Simulation summary

Formula; Case; Functional; Remark; Result
a-Si₃N₄ surface bearing 4.3 NH₂ groups and 4.3 NH groups per nm²; "reaction N-H* + Ru(tmm)(CO)3 → N-Ru(CO)3(tmm·H)* (Ru(tmm)(CO)3 = tricarbonyl(trimethylenemethane)ruthenium) at a full inhibitor layer of CF3COOH (bound by CF3COOH + NH2* → C2O2F3* + NH3; 3.4 per nm²), supercell area 1.16 nm², p_gas = 10 Pa"; transition-state theory on HSE06-D3(BJ)//r2SCAN+rVV10; "not checked against measurements; from a constrained structure, not a true saddle; its edge-sharing tetrahedra may be unusually reactive; one patch of a glass that a learned potential made; the product can fall back, so it assumes a further step that takes 1 s; the slab has a lower form; the true top may be higher; with estimated vibrations"; "log10 of net reaction events per site per second at 150 °C, disregarding competing reactions -25.7; log10 of net reaction events per site per second at 250 °C, disregarding competing reactions -23.4; log10 of net reaction events per site per second at 350 °C, disregarding competing reactions -21.8"
a-SiO₂ with a Si-CH₃ coverage of 4.1 nm⁻²; reaction MoCl5 → MoCl4(CH3)* + Cl* (in which the surface's Si-C bond parts, with what it took from the surface in brackets), supercell area 1.45 nm², p_gas = 10 Pa; transition-state theory on optB88-vdW//r2SCAN+rVV10; "r2SCAN+rVV10 missed its lab check on sticking probabilities; may include the release of crowding strain; one patch of a glass that a learned potential made; the slab may have a lower form"; "log10 of net reaction events per site per second at 150 °C, disregarding competing reactions -20.0; log10 of net reaction events per site per second at 250 °C, disregarding competing reactions -16.5; log10 of net reaction events per site per second at 350 °C, disregarding competing reactions -14.0; log10 of net reaction events per site per second at 450 °C, disregarding competing reactions -12.3"
W (110), bare; "reaction [C5H14NSi]* + SiH2(NEt2)2 → NEt2* + [C5H14NSi]SiH2(NEt2)* (SiH2(NEt2)2 = bis(diethylamino)silane) at a full inhibitor layer of (dimethylamino)trimethylsilane (bound by SiMe3(NMe2) → SiC5H14N* + ½ H2; 2.0 per nm²), supercell area 1.48 nm², p_gas = 10 Pa"; transition-state theory on r2SCAN+rVV10; "not checked against measurements; from a constrained structure, not a true saddle; the final products' energy is unknown; with estimated vibrations"; "log10 of net reaction events per site per second at 150 °C, disregarding competing reactions -44.6; log10 of net reaction events per site per second at 250 °C, disregarding competing reactions -36.8; log10 of net reaction events per site per second at 350 °C, disregarding competing reactions -31.5"
amorphous Al₂O₃ surface bearing 7.2 OH groups per nm²; "reaction O-H* + Ru(tmm)(CO)3 → O-Ru(CO)3(tmm·H)* (Ru(tmm)(CO)3 = tricarbonyl(trimethylenemethane)ruthenium) at a full inhibitor layer of ethanol (bound by EtOH + OH* → C2H5O* + H2O; 5.4 per nm²), less one molecule per cell,, supercell area 1.11 nm², p_gas = 10 Pa"; transition-state theory on optB88-vdW//r2SCAN+rVV10; "not checked against measurements; one patch of a glass that a learned potential made; the product can fall back, so it assumes a further step that takes 1 s; the slab has a lower form; with estimated vibrations"; "log10 of net reaction events per site per second at 150 °C, disregarding competing reactions -29.9; log10 of net reaction events per site per second at 250 °C, disregarding competing reactions -26.9; log10 of net reaction events per site per second at 350 °C, disregarding competing reactions -24.9"
amorphous HfO₂ surface bearing 6.7 OH groups per nm²; "reaction Hf(NMe2)4 → HfC8H24N4(H)* (in which the surface's O-H bond parts, with what it took from the surface in brackets; Hf(NMe2)4 = tetrakis(dimethylamido)hafnium) at a full inhibitor layer of bis(dimethylamino)dimethylsilane (bound by SiMe2(NMe2)2 + H* → SiC4H12N* + C2H7N; 1.7 per nm²), supercell area 1.19 nm², p_gas = 10 Pa"; transition-state theory on optB88-vdW//r2SCAN+rVV10; "not checked against measurements; a product has no bond to the surface, and might desorb; one patch of a glass that a learned potential made; the product can fall back, so it assumes a further step that takes 1 s; with estimated vibrations"; "log10 of net reaction events per site per second at 150 °C, disregarding competing reactions -15.9; log10 of net reaction events per site per second at 250 °C, disregarding competing reactions -16.8; log10 of net reaction events per site per second at 350 °C, disregarding competing reactions -17.5"
Ru (0001), bare; "reaction Hf(OtBu)4 → C16H35HfO4* + H* (by C-H scission; Hf(OtBu)4 = tetrakis(tert-butoxo)hafnium) at a full inhibitor layer of butylphosphonic acid (bound by BuPO3H2 → PC4H10O3* + ½ H2; 5.7 per nm²), less one molecule per cell,, supercell area 1.57 nm², p_gas = 10 Pa"; transition-state theory on rev-vdW-DF2//r2SCAN+rVV10; "not checked against measurements; from a constrained structure, not a true saddle; the final products' energy is unknown; the reference layer relaxed to a lower form; with estimated vibrations"; "log10 of net reaction events per site per second at 150 °C, disregarding competing reactions -47.5; log10 of net reaction events per site per second at 250 °C, disregarding competing reactions -39.5; log10 of net reaction events per site per second at 350 °C, disregarding competing reactions -34.1"